Calculated properties

Crystal  System  Theory  Remark  O 1s XPS binding energy shift (initial-state approximation) referenced to the mean of all O sites in the defect-free film [eV]  Initial-state chemical shift of the O 1s XPS binding energy from the same atom's defect-free value [eV]
amorphous In-Ga-Zn oxide (In:Ga:Zn = 1:4:1)  O atom (bonded to 3 Ga and 1 Zn; 3.33 Å from the defect) at an O vacancy holding one H (charge -1; as H on metal; the missing O was bonded to 2 Ga; nearest metals Ga at 1.9 Å, Ga at 2.3 Å, Zn at 2.6 Å, Ga at 2.9 Å and Zn at 3.0 Å)  r2SCAN  not checked against measurements; a learned potential made the glass; metals trap two of the electrons, and in HSE06 such forms are almost never as stable as charge +1; without the cell's charged background, about 0.2 eV higher per unit of positive charge; with the core hole its sign may differ  -0.17  -0.51
amorphous ternary oxide containing indium and zinc in a mole ratio of 2 to 1  O atom (bonded to 3 In and 1 Zn; 3.25 Å from the defect) at interstitial H (charge +1; as a hydroxyl; nearest metals Zn at 2.4 Å, Zn at 2.5 Å, In at 2.6 Å, Zn at 2.6 Å and Zn at 3.0 Å)  r2SCAN  not checked against measurements; a learned potential made the glass; without the cell's charged background, about 0.2 eV higher per unit of positive charge; with the core hole its sign may differ  0.29  0.12